amorphous In-Ga oxide (In:Ga = 1:5), Ga atom (bonded to 5 O; 3.71 Å from the defect) at an O vacancy holding two H (charge 0; as two H on metals; the missing O was bonded to 1 In and 2 Ga; nearest metals Ga at 2.0 Å, In at 2.0 Å, Ga at 2.4 Å, Ga at 3.0 Å and Ga at 3.2 Å) | DFT (r2SCAN) (remark: such values missed their lab check; a learned potential made the glass) | quadrupole coupling C_Q of ⁷¹Ga -22.7 MHz | field-gradient asymmetry η 0.22
a-InGaZnO (In:Ga:Zn = 2:1:2), Ga atom (bonded to 4 O at 1.80 to 1.89 Å) (the 2nd highest in coupling of 3 such), pristine structure from quench run 6 | r²SCAN with semicore states (remark: such values missed their lab check; a learned potential made the glass; the sign means little, as η is near 1) | quadrupole coupling C_Q of ⁷¹Ga 16.7 MHz
amorphous indium-gallium oxide (1:2 In:Ga), Ga atom (bonded to 4 O; 3.05 Å from the defect) at an O vacancy holding two H (charge 0; as two H on metals; the missing O was bonded to 2 Ga; nearest metals Ga at 1.7 Å, Ga at 1.9 Å, Ga at 2.6 Å, In at 3.4 Å and In at 3.5 Å) | HSE06 on r²SCAN geometries (remark: such values missed their lab check; a learned potential made the glass; includes a lasting rearrangement of the glass) | quadrupole coupling C_Q of ⁷¹Ga 11.7 MHz
a-InGaZnO (In:Ga:Zn = 1:4:1), Ga atom (neighbours O at 1.84, 1.86 and 1.89 Å; H at 1.59 Å; nearest metal Ga at 3.06 Å; 1.59 Å from the defect) at an O vacancy holding one H (charge -1; as H on metal; the missing O was bonded to 1 In and 3 Ga; nearest metals Ga at 1.8 Å, Ga at 2.0 Å, In at 2.5 Å, Ga at 2.5 Å and Ga at 3.1 Å) | DFT (r2SCAN) (remark: such values missed their lab check; a learned potential made the glass; metals trap two of the electrons, and in HSE06 such forms are almost never as stable as charge +1; the sign means little, as η is near 1) | quadrupole coupling C_Q of ⁷¹Ga 8.9 MHz | field-gradient asymmetry η 0.96
a-Ga2O3, Ga atom (bonded to 5 O; 2.50 Å from the defect) at an O vacancy with one H 3.0 Å away (charge -1; as H on metal; the missing O was bonded to 3 Ga; the metals nearest to the vacant site are Ga at 1.0 Å, Ga at 1.8 Å, Ga at 2.5 Å, Ga at 3.0 Å and Ga at 3.2 Å) | HSE06 on r²SCAN geometries (remark: such values missed their lab check; a learned potential made the glass; metals trap two of the electrons; includes a lasting rearrangement of the glass) | quadrupole coupling C_Q of ⁷¹Ga -13.3 MHz
amorphous gallium-zinc oxide (2:1 Ga:Zn), Ga atom (neighbours O at 1.88, 1.92, 1.92 and 1.96 Å; H at 1.69 Å; nearest metal Zn at 2.80 Å; 1.69 Å from the defect) at interstitial H (charge -1; as H on metal; nearest metals Ga at 1.7 Å, Ga at 1.8 Å, Zn at 2.7 Å, Zn at 3.0 Å and Ga at 3.1 Å) | HSE06 on r²SCAN geometries (remark: such values missed their lab check; a learned potential made the glass; usually not the lowest form at this charge) | quadrupole coupling C_Q of ⁷¹Ga 12.1 MHz | field-gradient asymmetry η 0.79
a-InGaZnO (In:Ga:Zn = 1:3:6), Ga atom (bonded to 3 O; to 4 O without the defect; 1.26 Å from the defect) at an O vacancy with one H 4.0 Å away (charge -1; as H on metal; the missing O was bonded to 2 Ga and 2 Zn; the metals nearest to the vacant site are Ga at 1.3 Å, Zn at 1.8 Å, Zn at 2.0 Å, Zn at 3.1 Å and Ga at 3.6 Å) | DFT (r2SCAN) (remark: such values missed their lab check; a learned potential made the glass; metals trap two of the electrons, and in HSE06 such forms are almost never as stable as charge +1; includes a lasting rearrangement of the glass) | quadrupole coupling C_Q of ⁷¹Ga -31.0 MHz | field-gradient asymmetry η 0.41
a-InGaZnO (In:Ga:Zn = 1:2:1), Ga atom (with a share of the trapped electrons; neighbours O at 1.91, 1.92 and 1.93 Å; nearest metal Ga at 2.57 Å; 1.44 Å from the defect) at an O vacancy (charge 0; the missing O was bonded to 1 In and 2 Ga; nearest metals Ga at 1.4 Å, Ga at 1.5 Å, In at 3.3 Å, In at 3.4 Å and Ga at 3.5 Å) | LAK on r²SCAN geometries (remark: such values missed their lab check; a learned potential made the glass; includes a lasting rearrangement of the glass) | quadrupole coupling C_Q of ⁷¹Ga 25.6 MHz | field-gradient asymmetry η 0.83